PBEsol gives a rhombohedral ScTlSe2(11-20) slab (space group R-3m, rhombohedral) (thickness t = 5.8 Å) a VBM depth below vacuum of 4.44 eV.
PET-OMAD-S (machine-learned potential) gives a rhombohedral ordered Sc0.5In0.5N(11-20) slab (space group R-3m, rhombohedral) (thickness t = 9.8 Å) a surface energy per unit area of 2.12 J m-2.
PW91 gives orthorhombic ordered KTa0.5Nb0.5O3 (space group Imm2, orthorhombic) an average volume per atom of 13.3 A^3/atom.
SCC-DFTB (tight binding) gives the (111) surface of Ag (space group Fm-3m) (7.2 Å film) a surface energy per unit area of 1.11 J m-2. As measured, Ag (Fm-3m) has a mean surface energy of 1.14 J/m² (crystal-vapour).